Crystal	System	Method	Remark	Result
freestanding HfO2 membrane with (010) faces and 4 cation layers, derived from the centrosymmetric Pbcn polymorph	indices defined for lattice constants 4.9, 5.7, 5.2 Å, nothing adsorbed	r2SCAN+rVV10	the same calculation in HSE06 missed its lab check; the k-mesh can miss a band edge	ionisation energy (from the bulk band edge, mean of both faces) 7.89 eV
substrate-free Hf0.5Zr0.5O2 film with a thickness of 6 cation layers, cut parallel to the (001) plane of the polar Pca21 crystal	H2O coverage of 4 per 26 Å² on each side, polar axis along [001], Hf and Zr on alternating planes, faces identified by the as-cut polarization	one-shot HSE06 on r2SCAN+rVV10 orbitals and geometries	not checked against measurements; the film left that phase as it relaxed, and what it became depends on the search; some molecules are loosely bound and turn easily; sensitive to the arrangement of H; the k-mesh can miss a band edge	ionisation energy (polarization's positive face) 5.98 eV; ionisation energy (polarization's negative face) 5.97 eV; electron affinity (polarization's positive face) 1.00 eV; electron affinity (polarization's negative face) 0.99 eV; calculated band gap (counting any surface states) 4.98 eV
a free-standing (110) film of 8 cation layers cut from tetragonal (P42/nmc) ZrO2	indexed on a 3.6 × 3.6 × 5.2 Å cell, in-plane lattice relaxed, with areas as cut, bare	r2SCAN+rVV10	not checked against measurements; the k-mesh can miss a band edge	ionisation energy (mean of both faces) 7.62 eV; electron affinity (mean of both faces) 3.79 eV; calculated band gap (counting any surface states) 3.84 eV